compound & space group & system & experiment & functional & remark & result \\
\hline
Cu$_2$ZnSiSeS$_3$ & Cm, No. 8 & temperature: 300 & - & Boltzmann equation in the hybrid HSE06 & - & mean lattice thermal conductivity at 300 K by the Boltzmann equation in HSE06 5.83 W/(m K); lattice thermal conductivity in its worst direction at 300 K by the Boltzmann equation in HSE06 5.49 W/(m K); ratio of the best direction's lattice thermal conductivity to the worst's at 300 K by the Boltzmann equation in HSE06 1.15; mean width of the phonons, as a share of their frequency, at 300 K by the Boltzmann equation in HSE06 2.68 %; share of the lattice thermal conductivity that is tunnelling between modes at 300 K by the Boltzmann equation in HSE06 1.94 % \\
chalcopyrite AgGaSe2 & I-42d & - & - & derived from AMSET without the carriers' screening of phonons (r²SCAN's bands fitted to HSE06's, with spin-orbit coupling), and from the phonons' Boltzmann equation (r²SCAN+rVV10) & - & peak figure of merit with holes at 600 K for the lattice scaled from 300 K 0.79 \\
zinc blende HgSe & F$\bar{4}$3m, No. 216 & - & density 8.26 g/cm³ (tiemannite, given as specific gravity of mineral) & GGA-PBEsol & - & density 8.05 g/cm³; energy above competing phases -150 meV/atom; states at Fermi level 0.01 per eV per atom \\
CdBeSe2 & I-42d & - & - & r²SCAN+rVV10 & - & density 5.30 g/cm³; energy above competing phases 23 meV/atom; cohesive energy 3.47 eV/atom \\
($\bar{1}$11)-oriented AgFeCl$_5$ surface & C2/c, No. 15 & - & - & r²SCAN+rVV10 & - & surface energy 0.2 J/m² \\
Zr2CN & R-3m & - & - & r2SCAN meta-GGA & - & volume 13 Å³ per atom \\
Ba$_4$SrO$_5$ & I4/m, No. 87 & - & - & HSE06 hybrid DFT & - & calculated band gap 3.5 eV \\
ZnBeO2 & Pna21 & - & - & HSEsol, of the electrons alone, at long wavelengths & - & birefringence 0.028; refractive index 1.842 \\
Ag$_2$CdSnTe$_3$S & Cm, No. 8 & - & - & r²SCAN+rVV10 & - & net moment 0.0 μB per atom \\
Nb$_3$Cu$_2$ & I4/mmm, No. 139 & - & - & r²SCAN+rVV10 & - & density 8.70 g/cm³; energy above competing phases 53 meV/atom; cohesive energy 5.68 eV/atom; states at Fermi level 0.60 per eV per atom \\
AlSiTe & R$\bar{3}$m, No. 166 & - & - & ensemble Monte Carlo (on r²SCAN's valleys corrected by HSE06) & still rising where the simulation ends & maximum drift velocity of electrons 0.54 10⁷ cm/s \\
Ti$_2$Si & I4/mcm, No. 140 & - & - & r2SCAN meta-GGA & - & density 4.42 g/cm³; energy above competing phases -2 meV/atom; states at Fermi level 0.43 per eV per atom \\
Li2TiF6 & P42/mnm & - & - & r²SCAN0 & - & energy of formation -3.6 eV per atom \\
Tb$_2$V$_2$O$_7$ & Fd$\bar{3}$m, No. 227 & - & - & r²SCAN+U & 4f moments left out & net moment 0.2 μB per atom \\
BaAg$_2$Au$_4$ & I4/mmm, No. 139 & - & - & the Boltzmann equation for a metal (on r²SCAN's electron-phonon coupling, with PBEsol's spin-orbit correction) & - & mean free path of electrons at 300 K in r2SCAN, with any correction for spin-orbit coupling 7.1 nm; phonon-limited resistivity at 300 K in r2SCAN, with any correction for spin-orbit coupling 27.31 μΩ cm; resistivity at 300 K of a square wire 8 nm wide in r2SCAN, with any correction for spin-orbit coupling 45.7 μΩ cm; Drude lifetime of the electrons at 300 K 8.9 fs; ratio of the highest to the lowest resistivity by direction in r2SCAN, with any correction for spin-orbit coupling 2.14; phonon-limited resistivity at 300 K along the best direction in r2SCAN, with any correction for spin-orbit coupling 22.46 μΩ cm \\
Mg2FeTa2O8 & C2/c & - & - & r²SCAN+U & the magnetic order is undecided & net moment 0.3 μB per atom \\
La3Pd4 & R-3 & - & - & phonons alone in r²SCAN, at 300 K & - & mean free path of electrons at 300 K in r2SCAN, with any correction for spin-orbit coupling 3.1 nm; phonon-limited resistivity at 300 K in r2SCAN, with any correction for spin-orbit coupling 91.09 μΩ cm \\
BaAg$_2$GeTe$_4$ & I222, No. 23 & - & - & HSE06 hybrid DFT & - & energy of formation -0.6 eV per atom \\
In$_2$TeS$_5$ & P1, No. 1 & - & - & r²SCAN+rVV10 & - & bulk modulus 22 GPa \\
K$_5$Sn$_2$ & R$\bar{3}$m, No. 166 & - & - & r²SCAN+rVV10 & - & calculated band gap 0.0 eV \\
Sc$_2$SeO$_6$ & P2$_1$2$_1$2$_1$, No. 19 & - & - & a fit to the RPA's screening (on r²SCAN's bands) & - & inverse range of the screening 1.44 Å⁻¹ \\
MgZnSnO$_4$ & Imma, No. 74 & - & - & r2SCAN meta-GGA & - & shear modulus 75 GPa; Young's modulus 195 GPa \\
Mg$_4$Ag$_3$ & I4/mmm, No. 139 & - & - & r2SCAN meta-GGA & - & density 5.36 g/cm³; energy above competing phases 2 meV/atom; cohesive energy 2.39 eV/atom; states at Fermi level 0.27 per eV per atom \\
Hf$_2$Se$_3$S$_3$ & Pm, No. 6 & - & - & at 0 K, r²SCAN+rVV10 & - & largest clamped Pockels coefficient r 5.01 pm/V; largest clamped n³r 123.2 pm/V; clamped n³r over the permittivity along the field in the best direction 12.46 pm/V \\
HfTiCN & R3m, No. 160 & - & - & r²SCAN+rVV10, from the optical spectrum & - & plasma energy of the free electrons 6.21 eV \\
(10$\bar{1}$)-oriented YSb$_3$Te$_6$ surface & P2$_1$/m, No. 11 & - & - & r²SCAN+rVV10 & - & surface energy 0.2 J/m² \\
Ge$_4$Te$_3$S & Pmn2$_1$, No. 31 & - & - & r²SCAN+rVV10 & - & volume 26 Å³ per atom \\
Ce5Hf2O12 & C2/m & - & - & r2SCAN meta-GGA & - & free path beyond which half of the heat is carried at 300 K by the Boltzmann equation in r2SCAN 47.2 nm; share of the heat-carrying phonons' scattering that is by four-phonon collisions at 300 K by the Boltzmann equation in r2SCAN 3.6 % \\
(0001)-oriented ScNi$_2$Ge surface & P6$_3$/mmc, No. 194 & spin-paired calculation & - & r2SCAN meta-GGA & - & surface energy 1.7 J/m² \\
MgBe$_2$Te$_3$ & Cmc2$_1$, No. 36 & temperature: 300 & - & r2SCAN meta-GGA & - & lattice thermal conductivity in its best direction at 300 K by the Boltzmann equation in r2SCAN 18.33 W/(m K); mean lattice thermal conductivity with one isotope of each element at 300 K by the Boltzmann equation in r2SCAN 20.22 W/(m K); share of the heat-carrying phonons' scattering that is by four-phonon collisions at 300 K by the Boltzmann equation in r2SCAN 11.9 %; free path beyond which half of the heat is carried at 300 K by the Boltzmann equation in r2SCAN 123.9 nm; lattice thermal conductivity along a at 300 K by the Boltzmann equation in r2SCAN 15.33 W/(m K); lattice thermal conductivity along b at 300 K by the Boltzmann equation in r2SCAN 17.13 W/(m K) \\
La$_3$Mo$_2$N$_6$ & I4/mmm, No. 139 & - & - & r2SCAN meta-GGA & - & net moment 0.0 μB per atom \\
BeSiAsP & Cc, No. 9 & - & - & r2SCAN meta-GGA & - & calculated band gap 1.4 eV \\